Ga grain-boundary diffusion in fcc Rh along the Σ5 (310)[001] symmetric tilt boundary by r²SCAN (remark: this method missed its lab check; may depend on the cell's width) -> Ga interstitial(cy) migration barrier along [001] 1.49 eV